DFT results

formula  space group  system  functional  remark  result
a single Pb adatom on Si(111), with one H on each top Si atom  -  -  r2SCAN+rVV10  -  shortest adatom–H bond length at the saddle point of the hop with the lowest activation energy 2.43 Å; transition-state height above the clean surface's topmost atom, for the lowest-barrier hop 0.93 Å; net atomic charge from Bader analysis at the saddle of the easiest hop 0.26 e; adatom spin moment magnitude (Hirshfeld) at the lowest-barrier hopping saddle point 1.22 μB
InP  -  tin-carbon pair (Sn_In–C_P), charge 0, C3v symmetry, local vibrational mode: the highest of 2, mainly a stretch of Sn-C  r²SCAN  -  harmonic vibrational frequency shift on substituting ¹³C for the defect's ¹²C -20.0 cm⁻¹
distorted form of the adsorbate-free c-TaN(100) surface  -  surface N atom (bonded to 5 Ta, and to W of the adsorbate; 0.5 Å below the adsorbate-free surface's top heavy atom) beside reacted W(NtBu)2(NMe2)2 (split into C10H24N3W (on N and Ta) and C2H6N (on Ta)), at a coverage of 0.65/nm²  r2SCAN ΔSCF on r2SCAN+rVV10 geometries  its lab check passed, but had no case like this; the thin slab distorts; the surface is metastable, as it has a lower form; the slab is probably too thin, so it may be 0.4 eV off; other products may be lower  N 1s binding energy (referenced to the Fermi level, calibrated to one measured line) 398.33 eV; ΔBE(N 1s) vs. the substrate peak -0.09 eV; ΔBE_initial(N 1s) vs. substrate peak -0.23 eV; N 1s final-state shift vs. the substrate line 0.14 eV
zinc blende GaN with Ca on 4.17% of the cation sites and Ge on 4.17% of the cation sites  -  stress-free, one quasi-random Ga44Ca2Ge2N48 cell  GGA-PBEsol  not checked against measurements  a lattice parameter 4.525 Å
amorphous ternary oxide containing indium and zinc in a mole ratio of 2 to 1  -  Zn atom (bonded to 4 O; 3.72 Å from the defect) at interstitial H (charge -1; as H on metal; nearest metals Zn at 2.0 Å, In at 2.0 Å, Zn at 2.0 Å, Zn at 2.3 Å and Zn at 3.1 Å)  HSE06 on r2SCAN geometries  such values missed their lab check; a learned potential made the glass; it may ionize in a larger cell; usually not the lowest form at this charge  nuclear quadrupole coupling constant C_Q of ⁶⁷Zn 21.0 MHz
theta-Al2O3  C2/m  Fe migration by the interstitial mechanism, path: the lowest for long-range travel along one line, charge +1  GGA-PBEsol  the supercell may bias an open shell's anisotropy; not checked against measurements  strain derivative of the migration barrier for biaxial strain in the (001) plane (tensile positive) 12 meV/%; dE_m/dε (uniaxial stress ∥ [100], tensile ε > 0) 1 meV/%
Rh  Fm-3m  step kink (step edge ∥ [011]) on the (100) surface, Rh atom with coordination number 6 (cutoff 3.20 Å) on the unreconstructed (11 -2 1) vicinal surface, kink spacing 8.0 Å, terrace width 9.8 Å  GGA-PBEsol  -  z − z_bulk (z along the outward normal of the vicinal surface) -0.16 Å; mean signed deviation of bond lengths from their bulk values -2.9 %; mean energy of the filled d states (E_F set to zero) -2.22 eV
monoclinic ZrO2  P21/c  Pb on Zr's site, charge +1, spin 1/2, about C1 symmetry, nucleus: Zr with 7 O at 2.06 to 2.28 Å, 2.13 Å from the atom with the most spin  PBEsol on HSE06 geometries  the isotropic part lacks core polarization  b(⁹¹Zr) (axial hf coupling, A∥ = a + 2b) 0.27 MHz
hexagonal GeO2  -  vacancy-fluorine pair (V_Ge–F_O), charge 0, spin 1/2, about C1 symmetry, nucleus: F with 1 Ge at 1.71 Å, part of the defect, 2.91 Å from the atom with the most spin  PBEsol on HSE06 geometries  in a test radical the isotropic part was over 25% off the all-electron value  isotropic part of the fluorine-19 hyperfine coupling -1.76 MHz; ¹⁹F dipolar hyperfine coupling T (A∥ = A_iso + 2T) 3.86 MHz
amorphous ternary oxide containing indium and zinc in a mole ratio of 1 to 3  -  Zn atom (bonded to 4 O; 2.16 Å from the defect) at an O vacancy holding one H (charge +1; as H on metal; the missing O was bonded to 1 In and 3 Zn; nearest metals In at 1.8 Å, Zn at 2.1 Å, Zn at 2.2 Å, Zn at 2.2 Å and In at 3.3 Å)  r²SCAN  not checked against measurements; a learned potential made the glass; without the cell's charged background, about 0.2 eV higher per unit of positive charge; with the core hole its sign may differ  initial-state ΔBE(Zn 1s) vs. the Zn mean in the defect-free film -0.41 eV; Zn 1s binding energy shift without final-state effects, relative to the same atom in the absence of the defect -0.20 eV
SiH3(NMe2) adsorbed on bare TaC(100)  -  molecular adsorbate, areal density 0.78 nm⁻²  r2SCAN+rVV10  -  adsorption-induced deformation energy of the surface 0.52 eV; adsorbate preparation energy 2.58 eV; interaction energy of the deformed adsorbate and surface -5.31 eV; nonlocal correlation contribution to the adsorption energy (dispersion) -0.56 eV
Si–N bond-breaking reaction between HF and Si(NHSiH3)2(NH2)-NHSiH3 (silicon nitride in the cluster approximation) under aqueous conditions  -  3 added explicit waters, c(etchant) = 1 mol/L, along the associative path  ωB97M-V/SMD//B3LYP-D4  this method missed its lab check; the change with temperature is unreliable; probably overstates the barrier, as another protonated group would leave first; ωB97M-V's Si-N barriers are far below those from measured etch rates  log10 of the Eyring rate constant per bond (s⁻¹) at 80 °C and 1 M etchant 1.4
the aqueous cleavage of the Si-O bond of Si(OSiH3)2(OH)-OSiH3 (a cluster model of SiO2) by HF with HCl  -  3 further explicit waters, etchant at 1 mol/L, its parts already together, associative path  ωB97M-V/C-PCM//B3LYP-D4  this method missed its lab check; in ωB97M-V/SMD it lies below a neighboring minimum, so is no barrier from that side  Gibbs free energy of the second transition state (H transfer) relative to the separated reactants at 25 °C 45.6 kJ/mol
intergranular diffusion of H along the Σ5 (210)[001] symmetrical tilt boundary in fcc Au  -  -  RPBE  the same calculation in r2SCAN missed its lab check  interstitial H migration energy along [001] 0.19 eV; interstitial H migration energy along [1-20] 0.20 eV
(111) surface of β-PbF2  -  reaction PbH* + F* + SiH4(g) → PbH2* + SiH3F(g) at a top Pb atom (originally bonded to 7 F), 1.35 nm² slab cell  r2SCAN+rVV10  not checked against measurements; a state may be metastable; may include a rearrangement of the surface  reaction energy of the ligand uptake step 0.41 eV
amorphous In-Ga-Zn-O (In:Ga:Zn = 1:3:2)  -  O atom (bonded to 1 Ga and 2 Zn; 3.50 Å from the defect) at an O vacancy holding one H (charge -1; as H on metal; the missing O was bonded to 2 Ga and 1 Zn; nearest metals Ga at 1.5 Å, Ga at 1.6 Å, Zn at 2.0 Å, Ga at 3.5 Å and Zn at 3.5 Å)  LAK on r2SCAN geometries  such values missed their lab check; a learned potential made the glass; metals trap two of the electrons, and in HSE06 such forms are almost never as stable as charge +1  NQCC C_Q for ¹⁷O 4.23 MHz
aluminum on W sites in the tetragonal WSi2(110) / N-terminated TiN(111) coincidence interface  -  A = 0.71 nm² per solute, coincidence lattice of 4:9 surface meshes, azimuthal rotation 0.2°, TiN strained by 1.2% and 0.4%  RPBE  not checked against measurements; an idealized interface, with no sites tried inside the TiN; the solute relaxes over 1 Å off that site  solute binding energy at the most stable site relative to a substitutional site in bulk WSi2, negative if bound -3.98 eV
H at the Σ7(321)[-111] symmetric tilt GB in bcc W  -  interstitial site, solute coverage 5.32 atoms/nm²  LAK + Landauer transport  the same calculation in r2SCAN missed its lab check on pure metals' clean boundaries; may not be converged  additional specific resistance due to the solute -0.040 fΩ m²; RA product 1.33 fΩ m²; mean electron reflectivity 49.2 %; G/A (Landauer) 0.3687 ×10¹⁵ S/m²
ZnO  -  nickel-for-zinc substitution (Ni_Zn), charge 0, spin 1, about Cs symmetry, nucleus: O with 4 Zn at 1.97 to 1.98 Å, 3.18 Å from the atom with the most spin  r2SCAN on HSE06 geometries  rough, as it's sensitive to the k-mesh; in a test radical the isotropic part was over 25% off the all-electron value  a_iso(¹⁷O) -0.24 MHz; anisotropic part b of the ¹⁷O hyperfine interaction (A∥ = a_iso + 2b) -0.41 MHz
PtSSe/ZrS2 heterobilayer (top/bottom) in AbC/BaC stacking, upper layer S-Pt-Se bottom to top  -  sites labeled bottom to top, uppercase for anions and lowercase for cations, strained to the same lattice parameter  DFT-LDA  not checked against measurements  energy referenced to the AbC AcB stacking order 12.93 meV per unit cell; interlayer separation measured between the facing planes of atoms 2.761 Å; electrostatic potential jump from the vacuum below to the vacuum above 442.1 mV; interlayer shear frequency ω_S in the rigid-layer model 16.8 cm⁻¹; interlayer breathing mode of rigid layers 33.4 cm⁻¹
NbSi2  P6222  rhodium diffusion by exchange with a vacancy, substitutional on the Nb site, paired with V_Nb  r²SCAN  -  Q_Bader(Rh), lowest-energy state -0.73 e; magnetic moment of Rh in the lowest-energy state 0 μB; relaxation volume Ω_rel of the lowest-energy state -9.8 Å³; shortest Rh–Si interatomic distance in the most stable configuration 2.56 Å; shortest Rh–Nb interatomic distance in the most stable configuration 3.20 Å
pre-abstraction complex for HfCl4 + GeH3 → HfCl3 + GeH3Cl (gas phase)  -  in the doublet electronic state  ωB97X-D3(BJ)  -  molar entropy at 298 K and 1 bar referenced to the isolated reactants -135.4 J/(mol K); Hf–Ge bond length (additional bond between the reactants) 3.06 Å; Mayer bond order (MBO) of the additional Hf–Ge bond linking the reactants 0.32; Σq_Hirshfeld (atoms of reactant 1) -0.10 e; N_α − N_β on the first reactant fragment 0.34
AlN  -  vacancy-yttrium pair (V_N–Y_Al), most stable configuration of each charge state  HSE  not checked against measurements  relaxation volume for q = +1, E_F at the VBM 9.1 Å³; relaxation volume for q = +1, E_F at the CBM 16.1 Å³; dΔE_f/dε for (001) in-plane biaxial strain (positive in tension), q = +1, ε_F = 0 at the VBM -135 meV/%; strain sensitivity of the defect formation energy under [100] uniaxial tensile stress, signed minimum over orientations (q = +1, Fermi level at VBM) -63 meV/%; strain coefficient of the formation energy (tension positive) for uniaxial loading along [100] with free lateral relaxation, most positive over orientations, charge +1, Fermi level at E_V -16 meV/%
β-Si3N4  -  oxygen-aluminum pair (O_N–Al_Si), N sublattice position coordinated by 3 Si atoms, mean separation 1.73 Å, total spin magnetization 0 μB (charge state 0), 1 μB (charge state -1)  HSE  one charge is never the lowest (negative U); such values missed their lab check  reorganisation energy λ for q = 0, starting at the q = -1 equilibrium geometry 3.44 eV
single Ga-for-Si substitution in the terminating Ni/Si plane of NiSi(010)  -  crystal axes b, a, c in order of increasing length  BEEF-vdW on rescaled rev-vdW-DF2 geometries  the same calculation in rev-vdW-DF2 missed its lab check on pure metals  ΔE_sub (Ga from GaH3(g) − 3/2 H2(g), Si to Si(s)) -1.65 eV; impurity segregation energy, E(this site) − E(same site type 5.0 Å deep) -0.59 eV
initially bare CoSi2(111), ending in a Si-Co-Si trilayer, after adsorbing 3.6 N per nm²  -  1.10 nm² cell  r2SCAN+rVV10  a rebuilt layer, which a real surface needn't reach; this coverage is unstable against its neighbours, or a lower structure was missed  WF 4.64 eV; Δφ vs. the unmodified surface -0.69 eV
gas-phase dissociation V(NtBu)I3 → V(NtBu)I2 + I  -  -  ωB97M-V//ωB97X-D3(BJ)  not checked against measurements; far from the other functionals; the double hybrid and the other functionals disagree  bond dissociation energy D_0 1.82 eV
a shorted capacitor of polar (Pca21) Hf0.5Zr0.5O2 (111) between Ir(111) electrodes  -  6 cation planes thick, ordered alloy, fcc Ir strained to fit the film, abrupt single-domain model, polarization counted from cubic fluorite, with 1/2 O removed and 1/2 F added for each outermost cation at its top interface, polarized away from the top interface  r2SCAN+rVV10  not checked against measurements  fraction of the bulk out-of-plane polarization retained at the center of the film 112 %
ZrSiO4  I41/amd  Cu migration by the interstitial mechanism, path: the lowest for long-range travel along one line, charge +2  GGA-PBEsol  not checked against measurements  activation energy for migration 0.26 eV; volume of migration, defined as +∂E_m/∂p 0.6 Å³
amorphous InGaZnO4 of low density (5.53 g/cm³)  -  H atom (neighbours Ga at 1.60 Å (which has 3 O), Zn at 1.87 Å (4 O), In at 2.44 Å (4 O); nearest O at 2.63 and 2.65 Å) at an O vacancy holding one H (charge 0; as H on metal; the missing O was bonded to 1 In, 1 Ga and 1 Zn; nearest metals Ga at 1.7 Å, Zn at 2.2 Å, In at 2.3 Å, Ga at 2.8 Å and Ga at 3.3 Å)  HSE06 on r2SCAN geometries  not checked against measurements; a learned potential made the glass; it may ionize in a larger cell; this form is never the stable one in HSE06  Fermi contact term of the ¹H hyperfine interaction 19 MHz; smallest-magnitude eigenvalue of the ¹H hyperfine matrix 12.1 MHz; intermediate-magnitude principal value of the ¹H hyperfine tensor 12.4 MHz; principal ¹H hyperfine coupling constant of greatest magnitude 32.4 MHz
one Sr atom on suspended single-layer 1H-MoSe2 with one O substituting for Se on the upper side  -  -  RPBE on r2SCAN+rVV10 geometries  not checked against measurements; assumes that the spin changes freely  penetration barrier from above, relative to the landing site 5.32 eV; crossing barrier from the lower face to the upper face, with the landed adatom as initial state 4.60 eV
bare Ru(0001) surface  -  band of the Ru-C stretch of CH bonded to two C and Ru (mixed with the skeletal bend at CH bonded to two C and Ru; one mode per cell) at the reacting site before the step C5H5* → C5H4* + H* (earlier: Cp is adsorbed alone), 1.0 nm² per periodic cell  rev-vdW-DF2  -  bond length averaged over the stretching bonds 2.180 Å